At the r²SCAN level, the Zr₃Rh (001) surface in I4̄2m, no. 121 shows a WF of 3.2 eV.
According to Boltzmann equation in the hybrid HSE06, with Pt's mass set to 40, ZnPt₃O₆ in Cmmm, no. 65 (temperature: 300, mass of: Pt, mass: 40.0) has an average κ_L at 300 K (HSE06 BTE, one element's mass modified) of 18.29 W m-1 K-1, a largest principal value of the HSE06 BTE lattice thermal conductivity tensor at 300 K after mass substitution on one element of 25.65 W m-1 K-1, a lowest directional κ_L at 300 K from the HSE06 phonon Boltzmann transport equation with one element's mass modified of 11.51 W m-1 K-1, a ratio of maximum to minimum directional lattice thermal conductivity at 300 K from the Boltzmann transport equation with HSE06 and a modified atomic mass for one element of 2.23, an average isotopically pure lattice thermal conductivity at 300 K (BTE, HSE06, atomic mass of one element changed) of 18.60 W m-1 K-1 and an average fractional linewidth Γ/ω at T = 300 K from the HSE06 phonon BTE with a fictitious mass for one atomic species of 1.29 %.